Calculated properties

When S substituting for Si at the coincidence interface of B20 CoSi(001) with bcc Ta(110) (one solute atom per 1.15 nm², matched at 6:15 surface cells, rotated by 1°, Ta strained by 2.7% and -3.2%) is calculated with r²SCAN (remark: not checked against measurements; an idealized interface, with no sites tried inside the Ta; r2SCAN probably overstates its magnetism; the host has moments that may be an artifact; the interface was relaxed in a higher electronic state), the solute binding energy at the most stable site relative to a substitutional site in bulk CoSi, negative if bound is -1.80 eV. We ran r²SCAN on Ru substituting for Co at the coincidence interface of B20 CoSi(001) with O-terminated α-quartz SiO2(0001) (substituting on the most open Co site, one solute atom per 1.54 nm², matched at 8:7 surface cells, rotated by 0°, SiO2 strained by 2.9% and 1.8%) (remark: not checked against measurements; an idealized interface, with no sites tried inside the SiO2; the partner has distorted; r2SCAN probably overstates its magnetism; the host has moments that may be an artifact; the interface was relaxed in a higher electronic state) and found that its impurity segregation energy with respect to a substitutional lattice site in bulk CoSi (negative if bound) is -0.24 eV.